| formula | space group | case | functional | remark | result |
|---|---|---|---|---|---|
| amorphous In-Ga-Zn oxide (In:Ga:Zn = 2:1:3) | - | O atom (bonded to 2 In and 2 Zn; 2.86 Å from the defect) at an O vacancy (charge +2; the missing O was bonded to 2 In and 1 Zn; nearest metals Zn at 2.4 Å, Zn at 2.6 Å, In at 2.7 Å, In at 3.0 Å and In at 3.1 Å) | r2SCAN | such values missed their lab check; a learned potential made the glass | oxygen-17 quadrupolar coupling C_Q 3.46 MHz; quadrupolar asymmetry parameter ηQ 0.19 |
| interstitial O atom near the interface of HfO2 with GaN(0001) | - | 0.5 Å into the GaN from interface 1, the Ga face, (0001), of GaN against HfO2, bonded to 4 Ga at charge +1, bonded to 1 Ga + 1 Hf + 1 N at charge 0, Fermi level at the VBM of GaN, against O2 molecules | HISS | one site in one model; not checked against measurements | formation energy of the 0 charge state 0.45 eV |
| gas-phase dissociative ionization e⁻ + Co(MeCp)(C4H6) → Co(C4H6) + MeCp⁺ + 2 e⁻ | - | ligand: butadiene | B2GP-PLYP-D3(BJ)//ωB97X-D3(BJ) | not checked against measurements; the double hybrid and the other functionals disagree; a ground state's spin is unsure | reaction threshold energy from thermochemistry at 0 K 13.35 eV |
| wurtzite GaN | P63mc | interstitial Rh, charge 0, spin 1/2, about C1 symmetry, nucleus: Ga with 3 N at 1.87 to 2.23 Å and 1 Rh at 2.21 Å, 2.21 Å from the atom with the most spin | DD-PBE0 on HSE06 geometries | - | ⁶⁹Ga quadrupole coupling constant 77.4 MHz; spin-up minus spin-down electron count in the atom's Voronoi cell 0.005 electrons |
| Ge(111), with one H on each top Ge atom | - | band of the rock of CH3 bonded to Si (the 3rd highest in wavenumber of 3 such; one mode per cell) at the reacting site after the step Ge-H* + SiMe3(NMe2) → Ge-SiMe3* + HNMe2, 1.2 nm² cell | PBEsol | not checked against measurements; the product may have lower forms | per-cell infrared absorption intensity for light polarized normal to the surface 0.1 km/mol |
| hydroxylated monoclinic HfO2(001), with 7.6 bridging OH per nm² | - | surface Hf atom (bonded to 6 O, and to N of the adsorbate; 0.9 Å below the adsorbate-free surface's top heavy atom) beside the adsorbed product of the step O-H* + O-Hf(C5H5)(NMe2)2* → (O)2Hf(C5H5)(NMe2)* + HNMe2 (earlier: HfCp(NMe2)3 binds at O-H and loses NMe2 as HNMe2), coverage 0.95 per nm² | PBEsol ΔSCF on r2SCAN+rVV10 geometries | its lab check passed, but had no case like this; its calibration, in a metal, may not carry over; the product may have lower forms; less sure for a transition metal in a compound | Hf 4f7/2 core-level binding energy (CLBE, from the surface's pre-adsorption vacuum level, aligned to one measured peak) 20.95 eV |
| amorphous Ga2O3 | - | O atom (bonded to 3 Ga; 2.76 Å from the defect) at an O vacancy holding one H (charge -1; as H on metal; the missing O was bonded to 3 Ga; nearest metals Ga at 1.7 Å, Ga at 1.9 Å, Ga at 2.1 Å, Ga at 3.1 Å and Ga at 3.3 Å) | HSE06 on r2SCAN geometries | such values missed their lab check; a learned potential made the glass; metals trap two of the electrons; includes a lasting rearrangement of the glass | oxygen-17 quadrupolar coupling C_Q 4.56 MHz |
| α-In2Se3-type monolayer of Ga2Se2Te (Se-Ga-Te-Ga-Se from the bottom) | - | in a form that is polar, but stacked as AbBaC, on its own relaxed lattice | PBEsol | not checked against measurements; rough, as the gap is nearly or fully closed; the gap closes away from the polar form, so it's sensitive to the k-mesh; the polar form is unstable | E − E_polar -1.26 meV per 5-atom cell |
| gas-phase conversion of AlH2F to AlH3 via protonolysis by H2 with release of HF | - | - | PBE0-D3(BJ)//ωB97X-D3(BJ) | - | enthalpy of reaction at 298 K 169.1 kJ mol⁻¹ |
| reaction MoH2Cp2* + H* → MoHCp2* + H2* on Mo/N-terminated β-Mo2N(001) | - | - | RPBE//rev-vdW-DF2 | an adsorbate's ring lies on the surface, and has nearly left its metal; only an estimate, as no saddle converged | Ea relative to separately adsorbed reactants 2.24 eV |
| ordered Mg0.75Cd0.25Te | P-43m, No. 215 | Rh_Cd center, alloy with ordered site occupancies | HSE06 | spin-orbit coupling matters here, and is left out; less sure for a partly filled d or f shell; the host's gap may be too narrow | transition level ε(+1/0) measured from the VBM 0.31 eV; transition level ε(+1/0) measured down from the CBM 2.44 eV; transition level ε(0/-1) measured from the VBM 1.75 eV; transition level ε(0/-1) measured down from the CBM 1.00 eV |
| α-cristobalite SiO2(101) with 4.9 single silanols per nm² | - | band of the antisymmetric deformation of CH3 bonded to C (4 modes per cell) at the reacting site after the step O-SiMe3* + AlMe2(OiPr) → O-AlMe(OiPr)* + SiMe4 (earlier: SiMe3(NMe2) binds at O-H and loses NMe2 as HNMe2), 1.6 nm² cell | rev-vdW-DF2 | such values missed their lab check in r2SCAN+rVV10; the product may have lower forms | harmonic vibrational frequency (intensity-weighted average) 1438 1/cm |